First-principles data

CdBa5Sb2 (space group I4/mcm, No. 140) by r²SCAN+rVV10 => highest plasma frequency 1.79 eV, ratio of the highest to the middle plasma frequency 1.6
Pd4Ca3NaN4 (space group P4/mmm, No. 123) by r²SCAN+rVV10 => highest plasma frequency 8.67 eV, ratio of the highest to the middle plasma frequency 5.8
ZrSb (space group Cmcm, No. 63) by r²SCAN+rVV10 => highest plasma frequency 2.27 eV, ratio of the highest to the middle plasma frequency 1.1
Y3CI4 (space group P2_1/m, No. 11) by r²SCAN+rVV10 => highest plasma frequency 2.76 eV, ratio of the highest to the middle plasma frequency 5.3
PtCs3Ge4 (space group P4_2/mcm, No. 132) by r²SCAN+rVV10 => highest plasma frequency 3.90 eV, ratio of the highest to the middle plasma frequency 9.1
Sr2BaGe2N2 (space group P2_1/m, No. 11) by r²SCAN+rVV10 => highest plasma frequency 3.68 eV, ratio of the highest to the middle plasma frequency 5.4
ReLu4Te2 (space group R-3m, No. 166) by r²SCAN+rVV10 => highest plasma frequency 2.76 eV, ratio of the highest to the middle plasma frequency 1.1
SnBa3N (space group Pnma, No. 62) by r²SCAN+rVV10 => highest plasma frequency 3.60 eV, ratio of the highest to the middle plasma frequency 8.1